First-principles data

- AlGa2As3 (space group P1): PBE0@PBE calculated largest spacing between adjacent energy levels near the Fermi level 2.199 eV, calculated energy gap between occupied and unoccupied states 2.199 eV